DFT results

With r2SCAN on HSE06 geometries, we obtain for the complex formed by gallium-site silicon and oxygen-site nitrogen (Si_Ga–N_O) in Ga1 In1 O4 Zn1 (P2/m, No. 10) (Ga and Zn ordered in rows, charge +1, spin 1/2, on the O site with 2 Ga and 2 Zn at a mean 2.03 Å, about C1 symmetry, nucleus: In with 6 O at 2.13 to 2.28 Å, 3.26 Å from the atom with the most spin) (remark: the sign means little, as η is near 1) a quadrupolar coupling constant CQ of ¹¹⁵In of 162 MHz.
With PBEsol on HSE06 geometries, we obtain for oxygen-site nitrogen (N_O) in bixbyite In2O3 (charge 0, spin 1/2, about C1 symmetry, nucleus: In with 1 N at 2.13 Å and 5 O at 2.17 to 2.25 Å, 2.13 Å from the atom with the most spin) a quadrupolar coupling constant CQ of ¹¹⁵In of -191 MHz and a Voronoi spin population of the atom of -0.006 electrons.